DFT results

Compound & Space group & Case & Method & Remark & Result \\
\hline
W5NbMo2 & Cmmm, No. 65 & - & PBEsol & - & density of states within about 0.4 eV of the Fermi energy 0.483 states/eV per atom; G_VRH 144.6 GPa; VRH-averaged elastic modulus E 372.9 GPa; Voigt-Reuss-Hill Poisson ratio ν_VRH 0.289; speed of sound (longitudinal, polycrystalline) 5.552 km/s; shear sound speed (polycrystalline) 3.023 km/s \\
NiSn2F6 & P-3, No. 147 & opposite spins on successive (10-10) layers & rVV10 & - & maximum site-projected spin moment 1.674 Bohr magnetons; total energy relative to the FM-initialised calculation -0.05 meV per Ni atom \\
Pt8Ti & I4/mmm, No. 139 & - & MS1 & - & calculated bandgap energy 0.00 eV \\
ZrRuFeSn & P-43m & - & SevenNet-l3i5 (machine-learned potential) & - & G_VRH 32.05 GPa; VRH-averaged elastic modulus E 90.72 GPa; max. Γ phonon freq. (computed cell) 201.6 cm-1; energy difference ΔE with respect to the F-43m ordered configuration 81.05 meV per atom; Voigt-Reuss-Hill Poisson ratio ν_VRH 0.415; speed of sound (longitudinal, polycrystalline) 4.892 km/s \\
Cd3Pb2SeTe4 & Cm, No. 8 & - & PBEsol & - & average electron effective mass 0.60 m_0 \\
VTa2HfO8 & C222, No. 21 & at 12 GPa & r2SCAN & - & magnetic moment per atom 0.22 μ_B/atom \\
Ru4Ti3 & I4/mmm, No. 139 & lattice parameters set to Ti3Cu4 values & PBEsol & - & density of states within about 0.2 eV of the Fermi energy 0.920 states/eV per atom \\
Au4Nb & I4/m, No. 87 & - & PET-OMat-S (machine-learned potential) & without LO-TO splitting & highest-frequency Γ mode without LO–TO splitting 150 cm-1 \\